| formula | space group | case | theory | remark | theoretical band gap [eV] |
|---|---|---|---|---|---|
| BaGa2Si2 | Cmcm | - | HSE | - | 0.00 |
| KNaGdTaO5 | P4/nmm | (100) surface, 5.6 Å film | r²SCAN | - | 3.34 |
| Mg2CdZn2Se5 | R3m | (11-20) surface, 6.2 Å film | GGA-PBEsol | - | 2.02 |
| rhombohedral Ni₂AuIn₄ | R3̄m | - | GGA-PBEsol | - | 0.00 |
| tetragonal ScRh₂Si₂ | I4/mmm | - | HSE03 | - | 0.00 |
| monoclinic VPtSSe₃ | Cm | free-standing 2D crystal, 1L | HSE06+D3(BJ) | - | 0.97 |
| monoclinic Zr₄C₂SO | C2/m | - | r²SCAN | - | 0.00 |
| hexagonal RbK₂Bi | P6̄m2 | (112̄0) surface plane, film thickness 9.3 Å | HSE | doubtful: the gap is so narrow that the bands may be crossed or inverted | 0.06 |
| rhombohedral CaTlTeI | R3m | free-standing 2D crystal, 3L | HSE | - | 0.00 |
| orthorhombic V₂Rh₃ | Immm | (001) surface plane, film thickness 6.9 Å | r2SCAN+SOC | - | 0.00 |
| Mn2Ir2Ni5 | C2/m | - | PBEsol+DMFT | - | 0.00 |
| monoclinic La₂Co₂Ge₂N | C2/m | (010) surface plane, film thickness 3.9 Å | DFT-LDA | - | 0.00 |